trigonal NNa₂Ni in P3̄m1 by r²SCAN => ρ_calc 3.20 g/cc, E_hull (compound itself excluded from the hull) 19 meV/atom, cohesive energy Ec 3.06 eV/atom, density of states at the Fermi energy 0.26 per eV per atom
hexagonal BInS₃ in P6₁ by r²SCAN+rVV10 => ρ_calc 3.86 g/cc, E_hull (compound itself excluded from the hull) 11 meV/atom, cohesive energy Ec 4.25 eV/atom
orthorhombic In₂MgO₅Sr in Cmcm by r²SCAN => ρ_calc 6.16 g/cc, E_hull (compound itself excluded from the hull) 56 meV/atom, cohesive energy Ec 4.85 eV/atom
monoclinic NaO₅Pb₃Pm in P2₁/m by r²SCAN => ρ_calc 7.56 g/cc, E_hull (compound itself excluded from the hull) 33 meV/atom
TaMo2O6 in Pna21 by r²SCAN+U => ρ_calc 7.35 g/cc, E_hull (compound itself excluded from the hull) 28 meV/atom
orthorhombic CrEr₂Fe₂Ge₅ in Ibam by r²SCAN => ρ_calc 8.52 g/cc, E_hull (compound itself excluded from the hull) 58 meV/atom, density of states at the Fermi energy 0.31 per eV per atom
orthorhombic CNb₃Si in Cmcm by r²SCAN => ρ_calc 7.35 g/cc, E_hull (compound itself excluded from the hull) -1 meV/atom, cohesive energy Ec 7.03 eV/atom, density of states at the Fermi energy 0.44 per eV per atom
monoclinic O₆Ru₂W in P2₁/c by r²SCAN => ρ_calc 8.29 g/cc, E_hull (compound itself excluded from the hull) 21 meV/atom, cohesive energy Ec 5.78 eV/atom, density of states at the Fermi energy 0.19 per eV per atom
Cu3NiO4 in P-1 by r²SCAN+U => ρ_calc 6.43 g/cc, E_hull (compound itself excluded from the hull) 39 meV/atom
V3W5Cu2 in Pbcm by r²SCAN => ρ_calc 14.00 g/cc, E_hull (compound itself excluded from the hull) 26 meV/atom, cohesive energy Ec 6.21 eV/atom, density of states at the Fermi energy 0.46 per eV per atom
hexagonal Rh₄SbTe₃ in P6₃/mmc by r²SCAN => ρ_calc 9.63 g/cc, E_hull (compound itself excluded from the hull) 52 meV/atom, cohesive energy Ec 4.27 eV/atom, density of states at the Fermi energy 0.58 per eV per atom
orthorhombic Ge₂O₆Tc in Pbcn by r²SCAN => ρ_calc 6.43 g/cc, E_hull (compound itself excluded from the hull) 43 meV/atom, cohesive energy Ec 5.18 eV/atom
trigonal Au₂MoO₆Ru in P3 by r²SCAN => ρ_calc 8.54 g/cc, E_hull (compound itself excluded from the hull) 57 meV/atom, cohesive energy Ec 4.73 eV/atom, density of states at the Fermi energy 0.21 per eV per atom
hexagonal Cu₃LaSb₂ in P6/mmm by r²SCAN+rVV10 => ρ_calc 7.86 g/cc, E_hull (compound itself excluded from the hull) 371 meV/atom, cohesive energy Ec 3.89 eV/atom, density of states at the Fermi energy 0.49 per eV per atom
Zr2SnS6 in P3m1 by r²SCAN+rVV10 => ρ_calc 3.96 g/cc, E_hull (compound itself excluded from the hull) 1 meV/atom, cohesive energy Ec 5.13 eV/atom
rhombohedral O₂RbSc in R3̄m by r²SCAN+rVV10 => ρ_calc 4.66 g/cc, cohesive energy Ec 5.69 eV/atom
triclinic Al₂InO₆Ti in P1 by r²SCAN+U => ρ_calc 5.23 g/cc, E_hull (compound itself excluded from the hull) 108 meV/atom
Ag2RhSiSe5 in P21/m by r²SCAN+rVV10 => ρ_calc 6.03 g/cc, E_hull (compound itself excluded from the hull) 64 meV/atom, cohesive energy Ec 3.72 eV/atom
orthorhombic AsLi₅O in Ama2 by r²SCAN+rVV10 => ρ_calc 2.43 g/cc, E_hull (compound itself excluded from the hull) 37 meV/atom, cohesive energy Ec 3.29 eV/atom
rhombohedral LiInSe₂ (lithium indium selenide) in R3̄m by r²SCAN+rVV10 => ρ_calc 5.44 g/cc, E_hull (compound itself excluded from the hull) 36 meV/atom, cohesive energy Ec 3.41 eV/atom [measured: LiInSe2 (orthorhombic, Pna21): density = 4.47 g/cm³]
orthorhombic HMg₂Ni₂ in Cmce by r²SCAN => ρ_calc 4.81 g/cc, E_hull (compound itself excluded from the hull) 67 meV/atom, cohesive energy Ec 3.15 eV/atom, density of states at the Fermi energy 0.42 per eV per atom
Y3VAl12C12 in P-3m1 by r²SCAN => ρ_calc 3.86 g/cc, E_hull (compound itself excluded from the hull) 43 meV/atom, cohesive energy Ec 5.78 eV/atom
orthorhombic CsHgNdPo₃ in Cmcm by r²SCAN+rVV10 => ρ_calc 7.67 g/cc, E_hull (compound itself excluded from the hull) -32 meV/atom
triclinic As₁₄Cs₁₀I₂MoO₃S in P1 by r²SCAN+rVV10 => ρ_calc 4.13 g/cc, E_hull (compound itself excluded from the hull) 28 meV/atom, cohesive energy Ec 3.28 eV/atom
monoclinic P₄O₉ (tetraphosphorus nonaoxide) in P2₁/m by r²SCAN+rVV10 => ρ_calc 2.76 g/cc, E_hull (compound itself excluded from the hull) 45 meV/atom, cohesive energy Ec 5.12 eV/atom
monoclinic O₅TiW in Cc by r²SCAN+rVV10 => ρ_calc 6.61 g/cc, E_hull (compound itself excluded from the hull) 60 meV/atom, cohesive energy Ec 6.66 eV/atom
cubic MgS₄Tb₂ in Fd3̄m by HSEsol => ρ_calc 4.58 g/cc, E_hull (compound itself excluded from the hull) 52 meV/atom [measured: MgS4Tb2 (MnY2S4 type): density = 5.15 g/cm³ (X-ray)]
tetragonal CuGaTi₆ in P4/mmm by r²SCAN => ρ_calc 5.41 g/cc, E_hull (compound itself excluded from the hull) 129 meV/atom, cohesive energy Ec 4.44 eV/atom, density of states at the Fermi energy 1.03 per eV per atom
monoclinic Li₃Mn₂N₆YZr₂ in Pc by r²SCAN => ρ_calc 5.16 g/cc, E_hull (compound itself excluded from the hull) 112 meV/atom, cohesive energy Ec 5.13 eV/atom
tetragonal Ge₂S₆Si in I4̄2d by r²SCAN+rVV10 => ρ_calc 2.96 g/cc, E_hull (compound itself excluded from the hull) 0 meV/atom, cohesive energy Ec 4.01 eV/atom
rhombohedral N₅WY₃ in R3̄m by r²SCAN => ρ_calc 6.68 g/cc, E_hull (compound itself excluded from the hull) 96 meV/atom, cohesive energy Ec 6.37 eV/atom
FeSe in P42/mnm by r²SCAN => ρ_calc 5.10 g/cc, E_hull (compound itself excluded from the hull) 115 meV/atom, cohesive energy Ec 3.89 eV/atom [measured: FeSe (P4/nmm): density = 6.7 g/cm³ (300 K), cohesive energy = 707 kJ/mol, or 3.66 eV per atom (heats of formation)]